DFT results

| Crystal | Case | Theory | Remark | Result |
|---|---|---|---|---|
| bare GaAs(110) | surface Ga atom (bonded to 3 As, and to N of the adsorbate; 0.2 Å below the adsorbate-free surface's top heavy atom) beside the adsorbed product of the step N2H4 → NHNH2* + H* (N2H4 dissociates at a bond to H), coverage 0.74 per nm² | PBEsol ΔSCF on r²SCAN+rVV10 geometries | its lab check passed, but had no case like this; the product may have lower forms | core-level Ga 2p3/2 binding-energy shift (relative to the substrate's own line) -0.04 eV |
| amorphous InGaZnO4 with 6.9 OH groups/nm² | Ga atom (in C2H5Ga; bonded to C, and to 3 O of the surface) of the adsorbed product of the step O-H* + O-GaEt2* → (O)2GaEt* + C2H6 (earlier: GaEt3 binds at O-H and loses Et as C2H6), at a coverage of 0.86/nm² | PBEsol ΔSCF on r²SCAN+rVV10 geometries | its lab check passed, but had no case like this; one small patch, and a learned potential made the glass; the surface is metastable, as it has a lower form; the product may have lower forms | core-level Ga 2p3/2 binding-energy shift (relative to the substrate's own line) 0.45 eV |
| bare β-Ga2O3(010) | surface Ga atom (bonded to 5 O, and to O of the adsorbate; 1.6 Å below the adsorbate-free surface's top heavy atom) beside intact adsorbed HCOOH, coverage 0.73 per nm² | r²SCAN ΔSCF on r²SCAN+rVV10 geometries | its lab check passed, but had no case like this; the surface is metastable, as it has a lower form; at best metastable, as a reacted form is lower; a bond of the surface opens | core-level Ga 2p3/2 binding-energy shift (relative to the substrate's own line) 0.06 eV; initial-state part of the Ga 2p3/2 shift (relative to the substrate's own line) -0.03 eV; final-state (screening) part of the Ga 2p3/2 shift (relative to the substrate's own line) 0.09 eV |